Calculated properties

DFT-r2SCAN gives a neutral Sb interstitial in monoclinic ordered In₀.₇₅Ga₀.₂₅Sb in C2, #5 (24-atom cell) (remark: doubtful: a label or description may not fit the structure that was computed) a N(E) within ~0.4 eV of EF of 0.397 states/eV per atom. optB88-vdW gives neutral antisite Zn on the Hf sublattice in trigonal Hf₂CuZn₆ in P3̄m1, #164 (27-atom cell) a N(E) within ~0.4 eV of EF of 0.527 states/eV per atom.